DFT results

transition-state theory on optB88-vdW//r2SCAN+rVV10 run on pristine TiN(100), reaction [C2H5O]* + HfCl4 → Cl* + [C2H5O]HfCl3 at a full inhibitor layer of ethanol (bound by EtOH → C2H5O* + ½ H2; 6.7 per nm²), 1.78 nm² cell, gas at 10 Pa (remark: not checked against measurements; from a constrained structure, not a true saddle; in the adsorbed product the ligand only bridges to the surface; the constraint may raise the top; with estimated vibrations) finished: log10 of the net rate per site in s⁻¹, ignoring competing reactions (150 °C) = -18.3, log10 of the net rate per site in s⁻¹, ignoring competing reactions (250 °C) = -15.0, log10 of the net rate per site in s⁻¹, ignoring competing reactions (350 °C) = -12.7
transition-state theory on optB88-vdW//r2SCAN+rVV10 run on a-HfO2 with 6.7 F/nm², reaction Ru(tmm)(CO)3 → Ru(tmm)(CO)2* + CO (Ru(tmm)(CO)3 = tricarbonyl(trimethylenemethane)ruthenium) at a full inhibitor layer of butanethiol (bound by BuSH + F* → C4H9S* + HF; 4.2 per nm²), 1.19 nm² cell, gas at 10 Pa (remark: not checked against measurements; a higher saddle may lie on the way; a surface atom is drawn up, over an unknown barrier; an unconfirmed saddle; one patch of a glass that a learned potential made; the slab has a lower form; with estimated vibrations) finished: log10 of the net rate per site in s⁻¹, ignoring competing reactions (150 °C) = -27.1, log10 of the net rate per site in s⁻¹, ignoring competing reactions (250 °C) = -22.1, log10 of the net rate per site in s⁻¹, ignoring competing reactions (350 °C) = -18.7
transition-state theory on r2SCAN+rVV10 run on non-crystalline Si3N4 with areal densities of 4.3 F and 4.3 NH per square nanometre, reaction Mo(PhEt)2 → Mo(PhEt)* + PhEt (Mo(PhEt)2 = bis(ethylbenzene)molybdenum), 1.16 nm² cell, gas at 10 Pa (remark: this method missed its lab check on sticking probabilities; a lower path may exist; a structure isn't fully relaxed; an upper limit; crowded by its periodic images; from a constrained structure, not a true saddle; its edge-sharing tetrahedra may be unusually reactive; one patch of a glass that a learned potential made; the slab has a lower form; with estimated vibrations) finished: log10 of the net rate per site in s⁻¹, ignoring competing reactions (150 °C) = -16.7, log10 of the net rate per site in s⁻¹, ignoring competing reactions (250 °C) = -14.1, log10 of the net rate per site in s⁻¹, ignoring competing reactions (350 °C) = -12.2, log10 of the net rate per site in s⁻¹, ignoring competing reactions (450 °C) = -10.9
transition-state theory on r2SCAN+rVV10 run on amorphous SiO2 with 4.1 OH per nm², reaction [C4H12NSi]* + CoCp(CO)2 → [C4H12NSi]Co(C5H5)(CO)* + CO (CoCp(CO)2 = dicarbonyl(cyclopentadienyl)cobalt) at a full inhibitor layer of bis(dimethylamino)dimethylsilane (bound by SiMe2(NMe2)2 + H* → SiC4H12N* + C2H7N; 2.1 per nm²), 1.45 nm² cell, gas at 10 Pa (remark: not checked against measurements; one patch of a glass that a learned potential made; the slab has a lower form; with estimated vibrations) finished: log10 of the net rate per site in s⁻¹, ignoring competing reactions (150 °C) = -17.5, log10 of the net rate per site in s⁻¹, ignoring competing reactions (250 °C) = -14.2, log10 of the net rate per site in s⁻¹, ignoring competing reactions (350 °C) = -12.0
transition-state theory on r2SCAN+rVV10 run on bare W(110), reaction CHO2* + H2 → HCOOH + H* at a full inhibitor layer of HCOOH (bound by HCOOH → CHO2* + ½ H2; 7.4 per nm²), 1.48 nm² cell, gas at 10 Pa (remark: this method missed its lab check on layers' densities and losses; a higher saddle may lie on the way; the loss may only thin the layer) finished: log10 of the net rate per site in s⁻¹, ignoring competing reactions (150 °C) = -15.6, log10 of the net rate per site in s⁻¹, ignoring competing reactions (250 °C) = -11.1, log10 of the net rate per site in s⁻¹, ignoring competing reactions (350 °C) = -8.1, log10 of the net rate per site in s⁻¹, ignoring competing reactions (450 °C) = -6.0
transition-state theory on optB88-vdW//r2SCAN+rVV10 run on wurtzite-phase ZnO(0001) hydroxylated to a coverage of 5.6 bridge-bonded OH per nm², reaction Ru(EtCp)2 → Ru(EtCp)* + EtCp* (Ru(EtCp)2 = bis(ethylcyclopentadienyl)ruthenium), 1.08 nm² cell, gas at 10 Pa (remark: r2SCAN+rVV10 missed its lab check on sticking probabilities; crowded by its periodic images; the polar slab has an unscreened field; the product can fall back, so it assumes a further step that takes 1 s; the saddle covers only part of the step) finished: log10 of the net rate per site in s⁻¹, ignoring competing reactions (150 °C) = -5.2, log10 of the net rate per site in s⁻¹, ignoring competing reactions (250 °C) = -5.9, log10 of the net rate per site in s⁻¹, ignoring competing reactions (350 °C) = -7.1, log10 of the net rate per site in s⁻¹, ignoring competing reactions (450 °C) = -8.0
transition-state theory on r2SCAN+rVV10 run on bare Cu(111), reaction HfCp2Me2 → HfC11H13* + CH3* (HfCp2Me2 = bis(cyclopentadienyl)dimethylhafnium) at a full inhibitor layer of acetic acid (bound by AcOH → C2H3O2* + ½ H2; 6.7 per nm²), less one molecule per cell,, 1.48 nm² cell, gas at 10 Pa (remark: not checked against measurements; an unconfirmed saddle; the inhibitors move aside, over an unknown barrier; with estimated vibrations) finished: log10 of the net rate per site in s⁻¹, ignoring competing reactions (150 °C) = -18.0, log10 of the net rate per site in s⁻¹, ignoring competing reactions (250 °C) = -14.9, log10 of the net rate per site in s⁻¹, ignoring competing reactions (350 °C) = -12.8
transition-state theory on rev-vdW-DF2//r2SCAN+rVV10 run on a-Al2O3 with an OH site density of 7.2 sites/nm², reaction [C6H5FN]* + MoCl5 → Cl* + [C6H5FN]MoCl4 at a full inhibitor layer of FC6H4NH2 (bound by FC6H4NH2 + OH* → C6H5NF* + H2O; 3.6 per nm²), less one molecule per cell,, 1.11 nm² cell, gas at 10 Pa (remark: not checked against measurements; from a constrained structure, not a true saddle; one patch of a glass that a learned potential made; the products lie above the transition state; the separated products may be too high; the slab has a lower form; with estimated vibrations) finished: log10 of the net rate per site in s⁻¹, ignoring competing reactions (250 °C) = -3.7, log10 of the net rate per site in s⁻¹, ignoring competing reactions (400 °C) = -3.3, log10 of the net rate per site in s⁻¹, ignoring competing reactions (550 °C) = -3.1
transition-state theory on optB88-vdW//r2SCAN+rVV10 run on clean distorted cubic-phase TaN(100), reaction SiMe3(NMe2) → C5H14NSi* + H* (by C-H scission, on the surface's metal atoms; SiMe3(NMe2) = (dimethylamino)trimethylsilane), 1.54 nm² cell, gas at 10 Pa (remark: r2SCAN+rVV10 missed its lab check on sticking probabilities; a structure isn't fully relaxed; its electronic state is in doubt; the ideal slab's distortion is peculiar to this cell) finished: log10 of the net rate per site in s⁻¹, ignoring competing reactions (150 °C) = 3.1, log10 of the net rate per site in s⁻¹, ignoring competing reactions (250 °C) = 1.8, log10 of the net rate per site in s⁻¹, ignoring competing reactions (350 °C) = 1.0, log10 of the net rate per site in s⁻¹, ignoring competing reactions (450 °C) = 0.4
transition-state theory on r2SCAN+rVV10 run on Mo(110) (clean surface), reaction [C4H9S]* + Ta(NtBu)(NMe2)3 → NMe2* + [C4H9S]Ta(NtBu)(NMe2)2 (Ta(NtBu)(NMe2)3 = (tert-butylimido)tris(dimethylamido)tantalum) at a full inhibitor layer of butanethiol (bound by BuSH → C4H9S* + ½ H2; 5.9 per nm²), less one molecule per cell,, 1.54 nm² cell, gas at 10 Pa (remark: not checked against measurements; a structure isn't fully relaxed; a surface atom is drawn up, over an unknown barrier; from a constrained structure, not a true saddle; its electronic state is in doubt; the final products' energy is unknown; with estimated vibrations) finished: log10 of the net rate per site in s⁻¹, ignoring competing reactions (150 °C) = -76.5, log10 of the net rate per site in s⁻¹, ignoring competing reactions (250 °C) = -63.0, log10 of the net rate per site in s⁻¹, ignoring competing reactions (350 °C) = -53.9
transition-state theory on rev-vdW-DF2//r2SCAN+rVV10 run on Si0.5Ge0.5(100)-2×1 surface with one chlorine atom bonded to each end of every dimer, reaction Cl* + PH2(tBu) → H* + PH(tBu)Cl (PH2(tBu) = (tert-butyl)phosphine), 1.22 nm² cell, gas at 10 Pa (remark: this method missed its lab check on sticking probabilities; a lower path may exist; a lower, reacted state exists; one random arrangement of the alloy; with estimated vibrations) finished: log10 of the net rate per site in s⁻¹, ignoring competing reactions (150 °C) = -20.6, log10 of the net rate per site in s⁻¹, ignoring competing reactions (250 °C) = -16.6, log10 of the net rate per site in s⁻¹, ignoring competing reactions (350 °C) = -14.0, log10 of the net rate per site in s⁻¹, ignoring competing reactions (450 °C) = -12.0
transition-state theory on rev-vdW-DF2//r2SCAN+rVV10 run on hydroxylated monoclinic ZrO2(-111), with 4.5 bridging OH per nm², reaction O-H* + Zr(NMe2)4 → O-Zr(NMe2)3* + HNMe2 (Zr(NMe2)4 = tetrakis(dimethylamido)zirconium) at a full inhibitor layer of aniline (bound by aniline + OH* → C6H6N* + H2O; 2.3 per nm²), 1.33 nm² cell, gas at 10 Pa (remark: not checked against measurements; from a constrained structure, not a true saddle; the inhibitors move aside, over an unknown barrier; the top may be a constrained point on the way into the layer; with estimated vibrations) finished: log10 of the net rate per site in s⁻¹, ignoring competing reactions (150 °C) = -4.1
transition-state theory on rev-vdW-DF2//r2SCAN+rVV10 run on bare Ru(0001), reaction Ru(acac)3 → C15H20O6Ru* + H* (by C-H scission; Ru(acac)3 = tris(acetylacetonato)ruthenium), 1.57 nm² cell, gas at 10 Pa (remark: this method missed its lab check on sticking probabilities; assumes that the H is carried off; crowded by its periodic images; the adsorbed molecule has a nearly broken bond) finished: log10 of the net rate per site in s⁻¹, ignoring competing reactions (150 °C) = 0.3, log10 of the net rate per site in s⁻¹, ignoring competing reactions (250 °C) = 2.6, log10 of the net rate per site in s⁻¹, ignoring competing reactions (350 °C) = 3.8, log10 of the net rate per site in s⁻¹, ignoring competing reactions (450 °C) = 4.0
transition-state theory on HSE06-D3(BJ)//r2SCAN+rVV10 run on amorphous Ta2O5 (4.7 OH·nm⁻²) following chemisorption of Mo(cht)(CO)3 as Mo(cht)(CO)2* + CO, reaction Mo(cht)(CO)2* + H2 → MoH(CO)2(cht·H)* (with further changes of bonds), 1.27 nm² cell, gas at 10 Pa (remark: not checked against measurements; a higher saddle may lie on the way; one patch of a glass that a learned potential made; other bonds change too; the product can fall back, so it assumes a further step that takes 1 s; the slab has a lower form) finished: log10 of the net rate per site in s⁻¹, ignoring competing reactions (150 °C) = -15.4, log10 of the net rate per site in s⁻¹, ignoring competing reactions (250 °C) = -14.6, log10 of the net rate per site in s⁻¹, ignoring competing reactions (350 °C) = -14.0, log10 of the net rate per site in s⁻¹, ignoring competing reactions (450 °C) = -13.6